Calculated properties

r2SCAN meta-GGA predicts that rhombohedral Ga4InP3Sb2 (R3m, #160) (+3% (0001) biaxial strain, out-of-plane dimension fixed) has a ⟨d_NN⟩ of 2.506 Å, a shortest Sb–neighbor distance in the first coordination shell of 2.626 Å and a maximum distance from Sb to its first-shell neighbors of 2.683 Å.

r2SCAN meta-GGA gives Mg2SiO4 (P-3m1) (+3.6% uniaxial strain along [11-20], other dimensions held) a ⟨d_NN⟩ of 1.774 Å, a shortest O–neighbor distance in the first coordination shell of 1.619 Å and a maximum distance from O to its first-shell neighbors of 1.659 Å.

r2SCAN meta-GGA predicts that trigonal GaTaTiC (P-3m1, #164) (+3% (0001) biaxial strain, out-of-plane dimension fixed) has a ⟨d_NN⟩ of 2.345 Å, a shortest Ta–neighbor distance in the first coordination shell of 2.198 Å and a maximum distance from Ta to its first-shell neighbors of 2.198 Å.

DFT (PBEsol) predicts that cubic PdIrHf2 (Fm-3m, #225) (in the unit cell of Hf2MnPd) has a ⟨d_NN⟩ of 2.773 Å and a ⟨d_NN⟩ (Ir site, 8-fold coordination) of 2.773 Å.

HSE06 hybrid DFT predicts that BeCd2O3 (Imm2) (-2.4% biaxial strain in the (001) plane, other dimensions held) has a ⟨d_NN⟩ of 1.806 Å, a shortest O–neighbor distance in the first coordination shell of 1.596 Å and a maximum distance from O to its first-shell neighbors of 1.774 Å.

r2SCAN meta-GGA predicts that hexagonal Cu2W (P6/mmm, #191) (in the unit cell of TiCu2) has a ⟨d_NN⟩ of 2.466 Å and a ⟨d_NN⟩ (W site, 14-fold coordination) of 2.713 Å.

r2SCAN meta-GGA gives monoclinic HgAg2GeS3Te (Cm, #8) (+3% (001) biaxial strain, out-of-plane dimension fixed) a ⟨d_NN⟩ of 2.434 Å, a shortest Hg–neighbor distance in the first coordination shell of 2.630 Å and a maximum distance from Hg to its first-shell neighbors of 2.797 Å.

r2SCAN meta-GGA predicts that hexagonal Au3YB2 (P6/mmm, #191) (in the unit cell of YIr3B2) has a ⟨d_NN⟩ of 2.366 Å and a ⟨d_NN⟩ (Au site, 4-fold coordination) of 2.215 Å.

HSE06+D3 gives trigonal HfW2O8 (hafnium tungstate) (P-3m1, #164) (+1.6% (0001) biaxial strain, out-of-plane dimension fixed) a ⟨d_NN⟩ of 1.794 Å, a shortest W–neighbor distance in the first coordination shell of 1.716 Å and a maximum distance from W to its first-shell neighbors of 1.801 Å.

r²SCAN+rVV10 predicts that hexagonal BaO (barium monoxide) (P63mc, #186) (in the unit cell of PbO) has a ⟨d_NN⟩ of 2.359 Å and a ⟨d_NN⟩ (Ba site, 4-fold coordination) of 2.420 Å.

r2SCAN meta-GGA gives cubic CdScLaMg (F-43m, #216) (+2% uniaxial deformation along [100], cell otherwise fixed) a ⟨d_NN⟩ of 3.256 Å, a shortest Cd–neighbor distance in the first coordination shell of 3.247 Å and a maximum distance from Cd to its first-shell neighbors of 3.322 Å.

r2SCAN meta-GGA gives monoclinic TiHfZnMgN4 (P2/m, #10) (+2.4% (001) biaxial strain, out-of-plane dimension fixed) a ⟨d_NN⟩ of 2.171 Å, a shortest Hf–neighbor distance in the first coordination shell of 2.190 Å and a maximum distance from Hf to its first-shell neighbors of 2.197 Å.

DFT (PBEsol) predicts that orthorhombic FeB2 (iron diboride) (Pmmn, #59) (in the unit cell of RuB2) has a ⟨d_NN⟩ of 1.943 Å and a ⟨d_NN⟩ (Fe site, 8-fold coordination) of 2.175 Å.

r2SCAN meta-GGA predicts that rhombohedral NbHfC (R3m, #160) (in the unit cell of TiNbC) has a ⟨d_NN⟩ of 2.158 Å and a ⟨d_NN⟩ (Hf site, 3-fold coordination) of 2.205 Å.

r2SCAN meta-GGA predicts that Zr2RuN3 (P-3m1) (on the lattice of Zr2NbN3) has a ⟨d_NN⟩ of 2.238 Å and a ⟨d_NN⟩ (Ru site, 6-fold coordination) of 2.185 Å.

r2SCAN meta-GGA predicts that La2YFe3Si6 (C2/m) (+2.25% shear strain between [100] and [010]) has a ⟨d_NN⟩ of 2.492 Å, a shortest Y–neighbor distance in the first coordination shell of 3.021 Å and a maximum distance from Y to its first-shell neighbors of 3.491 Å.